Simulation summary

Si(110), with one H on each top Si atom, reaction Si-H* + SiH3Cl → Si-SiH3* + HCl, 1.25 nm² cell; r2SCAN+rVV10 (remark: this method missed its lab check on barriers); activation energy from the adsorbed state: 2.24 eV; transition-state energy relative to the separated reactants: 2.03 eV